{"formula": "TiRu3O8", "sg": "R-3", "case": "neutral vacant O site (Va_O) (next to 3 Ru), 24-atom cell", "xc": "DFT (PBEsol)", "density of states within about 0.4 eV of the Fermi energy [states/eV per atom]": 0.732}
{"formula": "FeIrCo12", "sg": "R-3", "xc": "DFT-LDA", "remark": "doubtful: it includes the strain energy of another functional's geometry", "heat of formation [eV/atom]": 0.04}
{"formula": "TiCoGe", "sg": "P31m", "xc": "DFT (PBE)", "lattice parameter a [angstrom]": 6.179, "cell length c [angstrom]": 3.751}
{"formula": "Y3Sb2P", "sg": "Immm", "xc": "DFT-LDA", "density of states within about 0.4 eV of the Fermi energy [states/eV per atom]": 0.186}
{"formula": "Ga3Al2PAs4", "sg": "R3m", "xc": "SevenNet-l3i5 (machine-learned potential)", "remark": "without LO-TO splitting", "top zone-centre optical mode [cm^-1]": 412}
{"formula": "RbKCl2", "sg": "P4/mmm", "xc": "r²SCAN+SOC", "remark": "doubtful: it includes the strain energy of another functional's geometry", "heat of formation [eV/atom]": -2.22}
{"formula": "NaSr3BiO6", "sg": "R-3c", "xc": "SevenNet-0+D3(BJ) (machine-learned potential)", "heat of formation [eV/atom]": -2.27}
{"formula": "HfTe2 (hafnium ditelluride)", "sg": "P-3m1", "case": "2D sheet, 1 layer", "xc": "DFT-LDA", "energy of cleavage [J m-2]": 0.31}
{"formula": "MgZnO2", "sg": "R-3m", "case": "substitutional Ga impurity at the Zn site (Ga_Zn), 1 in 8", "xc": "r²SCAN+D4+SOC", "remark": "doubtful: it includes the strain energy of another functional's geometry", "substitutional energy [eV]": 1.47}
{"formula": "Al2PAs", "sg": "P3m1", "case": "substitutional C impurity at the P site (C_P) (site 1 of 3), 1 in 12", "xc": "DFT (PBEsol)", "lattice parameter a [angstrom]": 3.898, "cell length c [angstrom]": 19.27, "mean dopant–neighbour distance over the 4 closest atoms [angstrom]": 2.024, "volume change per atom [%]": -2.254}
{"formula": "ferroelectric lithium tantalate", "case": "(11-20) face, 10.4 Å film", "xc": "r²SCAN+D3(BJ)-ATM", "conduction band minimum below the vacuum level [eV]": 3.23}
{"formula": "Si6C5Ge", "sg": "Cm", "xc": "DFT (r2SCAN)", "density of states within about 0.4 eV of the Fermi energy [states/eV per atom]": 0.092}